YScCSe (P63mc, #186)
functional: DFT (PBEsol)
C33: 231.1 GPa
C44: 82.47 GPa
Poisson's ratio (Voigt–Reuss–Hill average): 0.227
polycrystalline longitudinal sound velocity: 6.385 km/s
transverse elastic wave velocity in the polycrystal: 3.796 km/s
elastic Debye temperature θD: 479.8 K

rutile ruthenium dioxide
functional: DFT (PBEsol)
C33: 579.5 GPa
C44: 115.6 GPa
Poisson's ratio (Voigt–Reuss–Hill average): 0.347

indium gallium nitride InGaN2 (P3m1, #156)
functional: r2SCAN meta-GGA
C33: 320.9 GPa
C44: 60.29 GPa
Poisson's ratio (Voigt–Reuss–Hill average): 0.301
empirically estimated Vickers hardness: 11.07 GPa
polycrystalline longitudinal sound velocity: 6.283 km/s
transverse elastic wave velocity in the polycrystal: 3.350 km/s

yttrium rhodium boride YRh3B2 (P6/mmm, #191)
functional: r2SCAN meta-GGA
C33: 325.1 GPa
C44: 108.3 GPa
Poisson's ratio (Voigt–Reuss–Hill average): 0.280
polycrystalline longitudinal sound velocity: 6.542 km/s
transverse elastic wave velocity in the polycrystal: 3.618 km/s
elastic Debye temperature θD: 509.0 K

LiAlSe2 (lithium aluminum selenide) (I-42d, #122)
functional: DFT (PBEsol)
C33: 51.84 GPa
C44: 26.57 GPa
Poisson's ratio (Voigt–Reuss–Hill average): 0.312
polycrystalline longitudinal sound velocity: 4.224 km/s
transverse elastic wave velocity in the polycrystal: 2.210 km/s
elastic Debye temperature θD: 259.2 K

RhCu2Al3 intermetallic (P-3m1, #164)
functional: BEEF-vdW
C33: 276.9 GPa
C44: 49.83 GPa
Poisson's ratio (Voigt–Reuss–Hill average): 0.315
polycrystalline longitudinal sound velocity: 5.856 km/s
transverse elastic wave velocity in the polycrystal: 3.046 km/s
elastic Debye temperature θD: 425.9 K

V8Cr intermetallic (I4/mmm, #139)
functional: DFT (PBEsol)
C33: 321.7 GPa
C44: 16.80 GPa
Poisson's ratio (Voigt–Reuss–Hill average): 0.415
polycrystalline longitudinal sound velocity: 6.170 km/s
transverse elastic wave velocity in the polycrystal: 2.350 km/s
elastic Debye temperature θD: 340.0 K

magnesium zirconium nitride MgZrN2 (P3m1, #156)
functional: DFT (PBEsol)
C33: 342.7 GPa
C44: 27.09 GPa
Poisson's ratio (Voigt–Reuss–Hill average): 0.333
polycrystalline longitudinal sound velocity: 7.422 km/s
transverse elastic wave velocity in the polycrystal: 3.716 km/s
elastic Debye temperature θD: 533.9 K

MnRh2Cd4 intermetallic (P4/mmm, #123)
functional: DFT (PBEsol)
C33: 128.8 GPa
C44: 59.09 GPa
maximum phonon frequency at Γ (simulation cell): 219.7 cm^-1
maximum local spin moment: 3.824 μ_B
Poisson's ratio (Voigt–Reuss–Hill average): 0.374
polycrystalline longitudinal sound velocity: 4.047 km/s

HgMg3S4 (R3m)
functional: r2SCAN meta-GGA
C33: 99.03 GPa
C44: 16.66 GPa
Poisson's ratio (Voigt–Reuss–Hill average): 0.356
polycrystalline longitudinal sound velocity: 4.904 km/s
transverse elastic wave velocity in the polycrystal: 2.316 km/s
elastic Debye temperature θD: 271.1 K

titanium tantalum carbide Ti4TaC5 (I4/m, #87), using the Zr4TaC5 cell parameters
functional: DFT (PBEsol)
C33: 215.9 GPa
C44: 150.3 GPa
Poisson's ratio (Voigt–Reuss–Hill average): 0.122
polycrystalline longitudinal sound velocity: 6.733 km/s
transverse elastic wave velocity in the polycrystal: 4.417 km/s
elastic Debye temperature θD: 624.0 K

Ir8Ni intermetallic (I4/mmm, #139)
functional: DFT (PBEsol)
C33: 594.7 GPa
C44: 243.4 GPa
Poisson's ratio (Voigt–Reuss–Hill average): 0.260
polycrystalline longitudinal sound velocity: 5.487 km/s
transverse elastic wave velocity in the polycrystal: 3.127 km/s
elastic Debye temperature θD: 432.2 K